Simulation summary

* Heusler TiCo2Al (space group Fm-3m), W_Ti, 12.5% W substitution: LDA (VWN) DOS within ~0.4 eV of EF 0.741 states/eV per atom, near-EF spin polarization 17.83 %, total magnetization of the cell 7.955 μ_B, maximum atom-resolved spin moment 0.557 μ_B
* zirconium iron nickel silicide (ZrFeNiSi2) (space group I-4m2): r²SCAN DOS within ~0.4 eV of EF 0.533 states/eV per atom
* Ge7SiC4 (space group P3m1), Vac_C^0 (site 1 of 4), cell size N_atoms = 36: r²SCAN DOS within ~0.4 eV of EF 0.150 states/eV per atom
* francium silver thallium iodide (Fr2AgTlI6) (space group Fm-3m), Cd_Tl, substitution level 1/4: GGA-PBEsol (remark: doubtful) DOS within ~0.4 eV of EF 0.492 states/eV per atom
* intermetallic Nb3W3Mo (space group Cm), Vac_W^0 (site 1 of 3), cell size N_atoms = 28: GGA-PBEsol DOS within ~0.4 eV of EF 0.694 states/eV per atom
* intermetallic MoIr2 (space group I41/amd): OFR2 DOS within ~0.4 eV of EF 0.727 states/eV per atom
* strontium gold phosphide (SrAu2P) (space group I-4m2), Te_P, substitution level 1/9: SG4 DOS within ~0.4 eV of EF 0.380 states/eV per atom
* intermetallic Sc3Zr (space group P-6m2), Hf_Zr, substitution level 1/9: vdW-DF2 DOS within ~0.4 eV of EF 1.649 states/eV per atom